Relaxed structures from a DFT study of Ni on Al's site in GaAlAs2 (P-4m2)

They can include metastable forms and reference structures, such as a clean host or a free molecule. Learned potentials proposed many of the starting structures, and made any amorphous part.

A periodic cell (Al11As24Ga12Ni, charge +1), relaxed in DD-RSH-CAM:
48
Lattice="-4.0142 -8.0284 -5.6691 4.0142 -8.0284 5.6691 -8.0284 4.0142 5.6691" pbc="T T T"
Al -6.115 -6.003 -2.829
As -2.001 -7.984 -1.482
As -2.029 -4.082 -1.495
As -2.011 -12.046 -1.42
As -6.031 -8.029 -1.439
As -6.057 -3.995 -1.401
Ga -3.993 -8.007 -0.05
Ga -0.03 -16.008 0.017
Ga -0.014 -12.047 0.018
Ga -8.009 -8.041 0.011
Ga -4.005 -4.041 -0.047
Ga -8.034 -3.983 0.056
As -4.019 -10.021 1.406
As -0.026 -10.027 1.429
As -4.009 -6.028 1.432
As -0.007 -6.016 1.409
As -3.968 -2.012 1.391
As 0.015 -2.016 1.402
As -0.08 -14.04 1.524
As -7.995 -6.03 1.457
As -7.961 -2.001 1.549
Ni -10.045 -2.024 2.687
Al -6.003 -10.02 2.845
Al -2.03 -10.028 2.829
Al 1.985 -10.048 2.818
Al -10.022 -6.019 2.801
Al -2.001 -6.022 2.827
Al -5.923 -2.026 2.837
Al -1.981 -2.004 2.803
Al -5.992 -6.043 2.867
As -2.024 -8.028 4.244
As 1.994 -8.026 4.24
As -2 -4.004 4.228
As -5.992 -0.002 4.249
As -6.027 -12.011 4.294
As -6.006 -8.051 4.305
As -5.992 -4.022 4.261
Ga -8.044 -4.01 5.619
Ga -8.052 -0.023 5.592
Ga -3.991 -8.053 5.725
Ga -0.014 -8.014 5.654
Ga -3.988 -4.022 5.675
Ga -0.007 -4.008 5.661
As -4.022 -6.013 7.127
As -0.067 -6.012 7.108
As -3.998 -2.019 7.119
Al -2.038 -6.002 8.542
Al -6.029 -2.005 8.473

A periodic cell (Al11As24Ga12Ni, charge +1, net moment 2 μB), relaxed in DD-RSH-CAM with forces of up to 0.11 eV/Å left:
48
Lattice="-4.0142 -8.0284 -5.6691 4.0142 -8.0284 5.6691 -8.0284 4.0142 5.6691" pbc="T T T"
Al -6.062 -6.026 -2.853
As -2.027 -12.024 -1.438
As -6.021 -8.025 -1.409
As -2.002 -7.994 -1.413
As -6.014 -4.023 -1.424
As -1.996 -4.044 -1.412
Ga -0.032 -12.066 -0.019
Ga -8.018 -8.022 0.009
Ga -3.989 -8.028 -0.017
Ga -0.014 -8.034 -0.02
Ga -7.997 -3.982 0.007
Ga -3.989 -4.016 -0.023
As -0.087 -14.054 1.42
As -0.014 -10.053 1.427
As -4.024 -10.039 1.436
As -4.014 -6.02 1.443
As 0.003 -6.017 1.43
As -3.989 -2 1.428
As 0.008 -1.99 1.437
As -8.012 -6.007 1.453
As -7.963 -2.002 1.463
Ni -10.056 -2.007 2.714
Al 1.988 -10.072 2.824
Al -6.016 -10.035 2.846
Al -2.012 -10.043 2.822
Al -10.029 -5.982 2.829
Al -6.007 -6.03 2.849
Al -2 -6.013 2.82
Al 1.998 -6.017 2.821
Al -5.976 -2.004 2.828
Al -1.993 -1.997 2.824
As -2.009 -8.026 4.232
As 1.996 -8.043 4.228
As -2.013 -4.007 4.248
As -6.017 -12.036 4.277
As -6.02 -8.037 4.277
As -6.017 -4.013 4.258
As -6.008 0.004 4.264
Ga -0.005 -8.024 5.647
Ga 3.989 -8.011 5.647
Ga -8.035 0.011 5.648
Ga -3.988 -8.055 5.674
Ga -4.014 -4.018 5.67
Ga -0.007 -4.017 5.66
As -4.027 -6.03 7.116
As -0.042 -6.026 7.11
As -4.01 -2.01 7.123
Al -2.029 -6.012 8.517

A periodic cell (Al11As24Ga12Ni, net moment 3 μB), relaxed in DD-RSH-CAM with forces of up to 0.10 eV/Å left:
48
Lattice="-4.0142 -8.0284 -5.6691 4.0142 -8.0284 5.6691 -8.0284 4.0142 5.6691" pbc="T T T"
Al -6.002 -6.02 -2.867
Ni -2.004 -6.01 -2.762
As -2.008 -12.053 -1.431
As -2.009 -8.077 -1.4
As -6.015 -8.024 -1.434
As -6.021 -4.016 -1.429
As -2.009 -3.944 -1.392
Ga -0.003 -16.034 0.006
Ga -0.001 -12.074 0.002
Ga -0.012 -8.053 -0.01
Ga -4.004 -8.048 -0.002
Ga -8.023 -3.991 0.002
Ga -4.01 -3.992 -0.001
Ga -0.009 -3.986 -0.007
As 0.027 -14.053 1.449
As -4.024 -10.051 1.439
As 0.005 -10.056 1.436
As -8.023 -6.021 1.427
As -4.008 -6.021 1.421
As -0.008 -6.018 1.405
As -8.055 -2.011 1.447
As -4.024 -1.985 1.441
As 0.011 -1.99 1.449
Al -6.03 -10.041 2.836
Al -2.004 -10.038 2.831
Al -10.022 -6.025 2.832
Al -6.015 -6.029 2.831
Al -2.003 -6.02 2.824
Al -6.046 -2.001 2.812
Al -2.006 -2.003 2.83
As -6.028 -12.042 4.249
As -6.021 -8.036 4.242
As -2.017 -8.027 4.234
As 2.012 -8.019 4.234
As -6.03 -4.015 4.231
As -2.006 -4.013 4.232
As -6.027 0.007 4.242
Ga -4.011 -8.059 5.677
Ga -0.004 -8.024 5.653
Ga -4.018 -4.01 5.651
Ga -0.003 -4.021 5.665
Ga -4.009 0.004 5.652
As -4.011 -6.018 7.085
As -0.008 -6.026 7.104
As -4.019 -2.006 7.091
Al -6.013 -6.012 8.487
Al -2.015 -6.014 8.504
Al -6.034 -2.004 8.481

A periodic cell (Al11As24Ga12Ni, charge -1, net moment 2 μB), relaxed in DD-RSH-CAM:
48
Lattice="-4.0142 -8.0284 -5.6691 4.0142 -8.0284 5.6691 -8.0284 4.0142 5.6691" pbc="T T T"
Al -2 -9.999 -2.807
Al -6.047 -6.025 -2.849
As -2.024 -12.032 -1.451
As -6.02 -8.027 -1.427
As -1.996 -7.997 -1.44
As -6.008 -4.025 -1.435
As -1.998 -4.045 -1.444
Ga -0.033 -12.063 0.004
Ga -8.021 -8.02 0.016
Ga -3.979 -8.032 -0.018
Ga -0.028 -8.044 -0.007
Ga -7.998 -3.982 0.018
Ga -3.974 -4.009 -0.016
Ga -0.029 -3.991 -0.011
As -0.073 -14.055 1.407
As -4.027 -10.033 1.428
As -0.005 -10.05 1.428
As -8.02 -6.009 1.439
As -4.008 -6.024 1.425
As 0.005 -6.013 1.405
As -7.966 -2.007 1.448
As -3.99 -2.001 1.424
As 0.022 -1.996 1.432
Ni -10.054 -2.006 2.747
Al -2.012 -10.044 2.832
Al -6.008 -6.028 2.845
Al -1.994 -6.012 2.821
Al 1.992 -6.02 2.832
Al -5.985 -1.998 2.834
Al -1.987 -1.998 2.829
Al 1.991 -10.07 2.859
Al -6.019 -10.039 2.858
As -2.011 -8.02 4.221
As 1.993 -8.038 4.214
As -6.023 -4.012 4.241
As -2.009 -4.008 4.239
As -6.024 -12.04 4.27
As -6.019 -8.033 4.263
As -6.017 0.004 4.254
Ga -3.992 -8.057 5.692
Ga -0.005 -8.023 5.664
Ga 3.98 -8.013 5.674
Ga -4.019 -4.018 5.679
Ga -0.002 -4.018 5.676
As -4.03 -6.026 7.104
As -0.041 -6.026 7.109
As -4.012 -2.008 7.111
Al -2.034 -6.014 8.526

A periodic cell (Al11As24Ga12Ni, charge -2, net moment 1 μB), relaxed in DD-RSH-CAM:
48
Lattice="-4.0142 -8.0284 -5.6691 4.0142 -8.0284 5.6691 -8.0284 4.0142 5.6691" pbc="T T T"
Al -5.992 -6.027 -2.87
Al -2.008 -9.992 -2.779
As -1.999 -4.084 -1.471
As -2.025 -12.041 -1.447
As -6.016 -8.023 -1.418
As -2.007 -7.99 -1.432
As -6.001 -4.033 -1.431
Ga -0.031 -16.007 0.037
Ga -0.031 -12.102 0.022
Ga -3.966 -8.051 -0.008
Ga -0.053 -8.068 -0.005
Ga -8.033 -8.012 0.007
Ga -7.992 -3.958 0.026
Ga -3.948 -4.002 -0.026
Ga -0.059 -3.978 -0.018
As -4.03 -10.051 1.443
As 0.005 -10.069 1.436
As -8.032 -6.004 1.442
As -4.008 -6.024 1.426
As 0.003 -6.016 1.397
As -4.001 -2.001 1.433
As 0.018 -1.991 1.442
As 0.025 -14.047 1.46
As -8.038 -1.998 1.459
Al -2.001 -10.056 2.837
Al -6.014 -6.03 2.841
Al -1.991 -6.017 2.819
Al 1.982 -6.026 2.834
Ni -10.028 -2.062 2.784
Al -6.034 -1.998 2.801
Al -1.993 -1.991 2.836
Al -6.027 -10.05 2.863
Al 1.995 -10.093 2.882
As -2.005 -8.023 4.22
As 2.007 -8.043 4.218
As -6.041 -4.009 4.234
As -2.014 -4.011 4.241
As -6.033 -0.002 4.247
As -6.029 -12.048 4.274
As -6.024 -8.036 4.256
Ga -3.99 -8.079 5.692
Ga 0.004 -8.027 5.664
Ga -4.035 -4.022 5.673
Ga -0.003 -4.031 5.681
As -4.033 -6.031 7.099
As -0.023 -6.035 7.12
As -4.02 -2.007 7.106
Al -2.034 -6.016 8.521

A periodic cell (Al11As24Ga12Ni, charge -3), relaxed in DD-RSH-CAM:
48
Lattice="-4.0142 -8.0284 -5.6691 4.0142 -8.0284 5.6691 -8.0284 4.0142 5.6691" pbc="T T T"
Al -5.947 -6.023 -2.909
Al -2.01 -9.969 -2.752
As -2.008 -7.888 -1.535
As -1.989 -4.154 -1.535
As -2.011 -12.048 -1.443
As -5.998 -8.002 -1.417
As -5.993 -4.046 -1.438
Ga -3.912 -3.98 -0.063
Ga -0.03 -15.974 0.05
Ga -3.913 -8.054 -0.039
Ga -0.101 -8.07 -0.045
Ga -8.035 -7.993 -0.013
Ga -0.099 -3.961 -0.026
Ga -7.978 -3.928 0.05
Ga -0.029 -12.144 0.059
As 0.022 -10.066 1.42
As -8.041 -6.002 1.446
As -4.017 -6.009 1.392
As -0.001 -6.02 1.376
As -4.007 -2 1.449
As 0.033 -1.971 1.442
As 0.149 -14.066 1.523
As -4.025 -10.05 1.454
As -8.166 -2.002 1.525
Al -1.976 -10.066 2.833
Al -6.011 -6.022 2.837
Al -2.002 -6.016 2.798
Al 1.979 -6.019 2.818
Ni -10.031 -2.008 2.826
Al -6.085 -1.989 2.769
Al -1.982 -1.968 2.831
Al 1.983 -10.103 2.913
Al -6.03 -10.048 2.873
As -2.001 -8.022 4.211
As 1.999 -8.024 4.215
As -6.049 -3.993 4.231
As -2.019 -4.006 4.23
As -6.057 -0.007 4.247
As -6.017 -12.055 4.281
As -6.028 -8.025 4.264
Ga -3.988 -8.112 5.715
Ga 0.004 -8.034 5.664
Ga -4.042 -4.034 5.67
Ga 0.001 -4.019 5.672
As -4.049 -6.041 7.11
As -0.018 -6.026 7.106
As -4.014 -1.997 7.085
Al -2.032 -6.018 8.519

A periodic cell (Al11As24Ga12Ni, charge +3), relaxed in DD-RSH-CAM:
48
Lattice="-4.0142 -8.0284 -5.6691 4.0142 -8.0284 5.6691 -8.0284 4.0142 5.6691" pbc="T T T"
Al -5.968 -6.014 -2.841
Ni -1.999 -6.032 -2.692
As -1.997 -8.135 -1.485
As -6.014 -8.039 -1.464
As -2.061 -3.938 -1.466
As -1.982 -12.064 -1.373
As -6.074 -3.986 -1.404
Ga -4.008 -12.03 -0.003
Ga -4.014 -8.021 -0.048
Ga -12.001 -4.021 0.027
Ga -8.087 -4.046 0.006
Ga -4.061 -4.031 -0.025
As -3.998 -10.02 1.424
As -8.015 -6.068 1.404
As -3.996 -6.037 1.411
As -0.017 -6.034 1.419
As -4.043 -2.007 1.418
As -0.015 -2.04 1.414
As 0.121 -13.999 1.506
As 0.01 -10.012 1.468
As -8.151 -2.028 1.478
Al -6.016 -10.014 2.817
Al -2.018 -10.005 2.848
Al -10.027 -6.106 2.766
Al -6.014 -6.015 2.805
Al -2.012 -6.011 2.842
Al -6.092 -2.034 2.81
Al -2.026 -2.027 2.811
As -6.038 -12.02 4.24
As -6.003 -8.016 4.246
As -6.011 -4.028 4.239
As -6.02 -0.02 4.222
As -2.025 -8.017 4.292
As 2.022 -7.97 4.315
As -1.994 -4.008 4.252
Ga -8.04 -4.013 5.626
Ga -8.045 -0.037 5.599
Ga -4 -0.032 5.622
Ga -7.982 -7.987 5.675
Ga -4.046 -8.021 5.698
Ga -0.007 -8.021 5.677
Ga -4.001 -3.995 5.651
As -3.992 -5.995 7.11
As 0.017 -6.004 7.116
As -4.011 -2.004 7.102
Al -1.988 -6.029 8.507
Al -5.997 -5.937 8.493
Al -6.021 -1.993 8.478

A periodic cell (Al11As24Ga12Ni, charge +3), relaxed in DD-RSH-CAM:
48
Lattice="-4.0142 -8.0284 -5.6691 4.0142 -8.0284 5.6691 -8.0284 4.0142 5.6691" pbc="T T T"
Al -6.011 -6.008 -2.843
Ni -2.008 -6.034 -2.703
As -2.009 -12.053 -1.411
As -1.987 -8.141 -1.409
As -6.011 -8.021 -1.441
As -6.038 -3.998 -1.412
As -2.028 -3.922 -1.398
Ga -4.013 -8.039 -0.029
Ga -12.014 -4.004 0.001
Ga -8.053 -4.011 0.001
Ga -4.036 -4.002 -0.001
As -4.023 -10.037 1.428
As -8.01 -6.033 1.412
As -3.994 -6.027 1.418
As -0.005 -6.03 1.42
As -4.034 -1.988 1.44
As -0.014 -1.998 1.43
As 0.039 -14.02 1.457
As -0.008 -10.037 1.461
As -8.078 -2.009 1.455
Al -6.034 -10.031 2.814
Al -2.027 -10.022 2.835
Al -10.023 -6.08 2.774
Al -6.006 -6.031 2.807
Al -1.998 -6.027 2.827
Al -6.047 -2.016 2.832
Al -2.013 -2.012 2.82
As -6.024 -12.028 4.24
As -6.026 -8.026 4.244
As -6.013 -4.027 4.24
As -2.005 -4.009 4.235
As -6.019 0.002 4.244
As -2.026 -8.024 4.267
As 2.011 -7.992 4.281
Ga -8.01 -4.036 5.648
Ga -3.997 -4.018 5.645
Ga -8.02 -0.011 5.642
Ga -4 -0.02 5.635
Ga -8.021 -8.017 5.657
Ga -4.041 -8.026 5.673
Ga -0.006 -8.021 5.662
Ga -0.001 -4.021 5.655
As -4.006 -6.009 7.102
As -0.004 -6.014 7.105
As -4.023 -2.008 7.089
Al -6.007 -5.968 8.479
Al -2.004 -6.019 8.502
Al -6.019 -2.007 8.473

A periodic cell (Al11As24Ga12Ni, charge +1, net moment 2 μB), relaxed in DD-RSH-CAM:
48
Lattice="-4.0142 -8.0284 -5.6691 4.0142 -8.0284 5.6691 -8.0284 4.0142 5.6691" pbc="T T T"
Al -6.004 -6.021 -2.874
Ni -2.005 -6.009 -2.758
As -2.006 -12.051 -1.426
As -2.011 -8.078 -1.386
As -6.015 -8.022 -1.43
As -6.024 -4.016 -1.425
As -2.012 -3.941 -1.376
Ga -4.009 -8.044 -0.003
Ga -8.024 -3.991 -0.006
Ga -4.017 -3.993 -0.002
As -4.023 -10.055 1.442
As 0.002 -10.062 1.438
As -8.02 -6.019 1.431
As -4.01 -6.021 1.429
As -0.011 -6.019 1.414
As -4.026 -1.98 1.447
As 0.033 -14.053 1.462
As -8.065 -2.011 1.464
As 0.006 -1.983 1.45
Al -6.029 -10.039 2.827
Al -2.005 -10.037 2.827
Al -10.022 -6.02 2.817
Al -6.016 -6.027 2.832
Al -2.006 -6.019 2.825
Al -6.047 -2.003 2.809
Al -2.008 -2.003 2.828
As -6.024 -12.041 4.249
As -6.02 -8.04 4.245
As -2.018 -8.029 4.239
As 2.013 -8.023 4.24
As -6.029 -4.013 4.24
As -2.006 -4.013 4.236
As -6.025 0.009 4.248
Ga -0.005 -8.026 5.645
Ga -4.015 -4.009 5.645
Ga -4.007 0.003 5.646
Ga -8.025 -12.018 5.661
Ga -8.026 -8.06 5.66
Ga -4.013 -8.061 5.668
Ga -8.036 -4.035 5.656
Ga -0.003 -4.019 5.657
Ga -8.031 0.025 5.657
As -4.008 -6.021 7.088
As -0.007 -6.025 7.104
As -4.019 -2.006 7.094
Al -6.011 -6.017 8.471
Al -2.012 -6.017 8.497
Al -6.032 -2.004 8.472

A periodic cell (Al11As24Ga12Ni, net moment 1 μB), relaxed in DD-RSH-CAM:
48
Lattice="-4.0142 -8.0284 -5.6691 4.0142 -8.0284 5.6691 -8.0284 4.0142 5.6691" pbc="T T T"
Al -6.055 -6.034 -2.85
As -2.025 -12.029 -1.441
As -6.025 -8.031 -1.418
As -2.001 -7.993 -1.415
As -2.002 -4.053 -1.416
As -6.014 -4.031 -1.431
Ga -0.029 -12.069 -0.006
Ga -8.021 -8.028 0.018
Ga -3.993 -8.031 -0.009
Ga -0.015 -8.04 -0.005
Ga -7.999 -3.984 0.016
Ga -3.992 -4.022 -0.008
Ga -0.011 -4.008 -0.012
As -0.074 -14.058 1.423
As -0.015 -10.06 1.428
As -4.024 -10.041 1.432
As -8.015 -6.009 1.445
As -4.014 -6.028 1.442
As 0.002 -6.019 1.425
As -3.989 -2.004 1.429
As 0.013 -1.995 1.434
As -7.973 -2.01 1.467
Ni -10.057 -2.01 2.741
Al 1.992 -10.082 2.83
Al -2.015 -10.046 2.834
Al -10.027 -5.983 2.839
Al -2 -6.015 2.831
Al 1.997 -6.024 2.829
Al -5.982 -2.008 2.834
Al -1.991 -2.004 2.833
Al -6.016 -10.042 2.855
Al -6.012 -6.033 2.857
As 1.995 -8.053 4.223
As -2.011 -8.027 4.229
As -2.012 -4.011 4.248
As -6.019 -12.043 4.274
As -6.019 -8.043 4.27
As -6.02 -4.016 4.252
As -6.01 0.001 4.258
Ga -3.991 -8.065 5.687
Ga -0.006 -8.03 5.66
Ga 3.988 -8.016 5.663
Ga -4.017 -4.021 5.681
Ga -0.006 -4.021 5.674
As -4.025 -6.037 7.106
As -0.042 -6.032 7.111
As -4.01 -2.014 7.12
Al -2.033 -6.019 8.523

A periodic cell (Al11As24Ga12Ni, charge -1, net moment 2 μB), relaxed in HSE06:
48
Lattice="-4.0142 -8.0284 -5.6691 4.0142 -8.0284 5.6691 -8.0284 4.0142 5.6691" pbc="T T T"
Ga -4.004 -7.983 -5.629
Al -5.977 -6.018 -2.848
Ni -2.001 -6.005 -2.712
As -2.003 -8.065 -1.486
As -2.013 -3.96 -1.462
As -2.002 -12.06 -1.416
As -6.017 -8.03 -1.428
As -6.033 -4.011 -1.423
Ga 0.007 -12.09 0.034
Ga -3.975 -8.04 -0.033
Ga -0.035 -8.05 -0.031
Ga -8.031 -3.985 0.032
Ga -3.994 -3.992 -0.029
Ga -0.039 -3.99 -0.02
As -4.016 -10.039 1.416
As -0.003 -10.044 1.417
As -8.022 -6.034 1.417
As -4.002 -6.019 1.395
As -0.008 -6.023 1.391
As -4.029 -1.996 1.419
As 0.003 -2 1.422
As 0.095 -14.051 1.493
As -8.117 -2.019 1.479
Al -6.021 -10.044 2.839
Al -2.006 -10.033 2.837
Al 2.001 -9.999 2.842
Al -10.031 -6.053 2.838
Al -6.007 -6.03 2.824
Al -2.004 -6.023 2.824
Al 1.993 -6.022 2.829
Al -6.062 -2.008 2.809
Al -2.011 -1.998 2.821
As -6.021 -8.034 4.243
As -6.024 -4.016 4.233
As -2.011 -4.009 4.232
As -6.038 -0.003 4.235
As -6.022 -12.043 4.255
As -2.027 -8.025 4.251
As 2.019 -8.008 4.255
Ga -4.028 -8.069 5.708
Ga -0.004 -8.015 5.663
Ga -4.016 -4.022 5.663
Ga -0.006 -4.024 5.668
Ga -4.019 -0.002 5.655
As -4.016 -6.022 7.094
As 0.01 -6.021 7.105
As -4.017 -2.01 7.086
Al -2.007 -6.014 8.509

A periodic cell (Al11As24Ga12Ni, atomic moments summing to 2.2 μB), relaxed in r2SCAN with forces of up to 0.20 eV/Å left:
48
Lattice="-4.0142 -8.0284 -5.6691 4.0142 -8.0284 5.6691 -8.0284 4.0142 5.6691" pbc="T T T"
Al -5.983 -6.015 -2.835
Ni -2.003 -6.017 -2.798
As -2.01 -7.99 -1.461
As -2.011 -4.049 -1.453
As -1.996 -12.037 -1.417
As -6.023 -8.024 -1.424
As -6.031 -4.008 -1.409
Ga -3.998 -8.023 -0.02
Ga -0.021 -8.027 -0.025
Ga -12.026 -3.988 0.021
Ga -8.042 -3.993 0.021
Ga -4.001 -4.016 -0.014
Ga -0.018 -4.016 -0.019
As -4.015 -10.032 1.412
As -0.003 -10.034 1.423
As -8.029 -6.019 1.418
As -4.013 -6.023 1.417
As 0 -6.024 1.418
As -4.032 -2.008 1.427
As -0.007 -2.003 1.419
As 0.084 -14.044 1.48
As -8.11 -2.007 1.475
Al -6.021 -10.035 2.83
Al -2.011 -10.037 2.837
Al -10.035 -6.005 2.825
Al -6.02 -6.024 2.831
Al -2.008 -6.024 2.829
Al -6.059 -2.007 2.829
Al -2.013 -2.002 2.834
As -6.023 -12.04 4.244
As -6.021 -8.031 4.243
As -2.017 -8.03 4.25
As -6.027 -4.017 4.24
As -2.011 -4.015 4.237
As -6.031 0.005 4.24
As 2.016 -8.028 4.257
Ga -4.027 -8.056 5.686
Ga -8.011 -8.045 5.689
Ga -0.003 -8.029 5.669
Ga -4.017 -4.018 5.663
Ga -0.001 -4.013 5.661
Ga -4.019 0.001 5.661
As -4.011 -6.029 7.088
As 0.022 -6.019 7.093
As -4.014 -2.01 7.084
Al -6.019 -6.033 8.497
Al -2 -6.017 8.499
Al -6.02 -2.004 8.497

A periodic cell (Al11As24Ga12Ni, charge -1, net moment 2 μB), relaxed in DD-RSH-CAM:
48
Lattice="-4.0142 -8.0284 -5.6691 4.0142 -8.0284 5.6691 -8.0284 4.0142 5.6691" pbc="T T T"
Al -5.996 -6.025 -2.869
Al -1.994 -10.045 -2.813
Ni -2.001 -5.98 -2.755
As -2.009 -12.058 -1.437
As -2.011 -8.06 -1.448
As -6.007 -8.022 -1.43
As -6.019 -4.029 -1.444
As -2.007 -3.935 -1.393
Ga -0.012 -16.029 0.005
Ga -0.011 -12.087 0.021
Ga -3.982 -8.054 -0.007
Ga -0.031 -8.057 -0.02
Ga -8.014 -3.996 0.008
Ga -4.008 -3.982 0
Ga -0.019 -3.981 0.016
As 0.032 -14.07 1.443
As -4.023 -10.052 1.441
As 0.001 -10.05 1.423
As -8.025 -6.029 1.42
As -4.011 -6.019 1.407
As -0.003 -6.03 1.403
As -8.05 -2.021 1.436
As -4.014 -1.985 1.445
As 0.022 -1.981 1.443
Al -6.029 -10.047 2.847
Al -2 -10.041 2.837
Al 1.999 -10.025 2.841
Al -6.015 -6.03 2.829
Al -2.004 -6.013 2.819
Al 1.997 -6.024 2.826
Al -6.047 -2.002 2.813
Al -1.996 -1.993 2.832
As -6.021 -12.054 4.247
As -6.028 -8.031 4.243
As -2.01 -8.02 4.225
As 1.998 -8.022 4.226
As -6.027 -4.015 4.23
As -2.012 -4.006 4.23
As -6.04 0 4.239
Ga -4.009 -8.068 5.681
Ga -0.006 -8.015 5.666
Ga -4.019 -4.025 5.663
Ga -0.004 -4.021 5.666
Ga -4.013 0.002 5.652
As -4.026 -6.035 7.091
As -0.012 -6.017 7.107
As -4.015 -2.008 7.087
Al -2.022 -6.021 8.505
